crystal & case & theory & remark & result \\
\hline
gaseous FeCp(SiH3)(CO)2 & name: dicarbonyl(cyclopentadienyl)(silyl)iron & ωB97M-V//ωB97X-D3(BJ) & - & E(cation, optimized) − E(cation, neutral geometry) -0.56 eV \\
gaseous ReO2 & name: rhenium dioxide & ωB97M-V//ωB97X-D3(BJ) & a ground state's spin is unsure & E(cation, optimized) − E(cation, neutral geometry) -0.56 eV \\
gaseous SiMe2(NHtBu) & name: (tert-butylamido)dimethylsilicon & ωB97M-V//ωB97X-D3(BJ) & - & E(cation, optimized) − E(cation, neutral geometry) -1.18 eV; energy of the optimised anion relative to the vertically formed anion -0.60 eV \\
gaseous NbO2 & name: niobium dioxide & ωB97M-V//ωB97X-D3(BJ) & - & E(cation, optimized) − E(cation, neutral geometry) -0.11 eV \\
gaseous ZnCl2(AsH3) & name: (arsine)dichlorozinc & ωB97M-V//ωB97X-D3(BJ) & DFT may falsely share the charge between the ion's pieces & ΔE for relaxation of the cation from the neutral geometry to a weakly bound fragment complex -0.98 eV \\
gaseous IF4 & name: iodine tetrafluoride & ωB97M-V//ωB97X-D3(BJ) & - & E(cation, optimized) − E(cation, neutral geometry) -1.88 eV; energy of the optimised anion relative to the vertically formed anion -1.28 eV \\
gaseous La(OH)3 & name: trihydroxolanthanum & ωB97M-V//ωB97X-D3(BJ) & - & E(cation, optimized) − E(cation, neutral geometry) -1.17 eV; energy of the optimised anion relative to the vertically formed anion -0.07 eV \\
gaseous MoMeF5 & name: pentafluoro(methyl)molybdenum & ωB97M-V//ωB97X-D3(BJ) & - & cation relaxation energy (E$_{rearranged}$ − E$_{neutral}$ geometry) -3.61 eV; energy of the optimised anion relative to the vertically formed anion -0.52 eV \\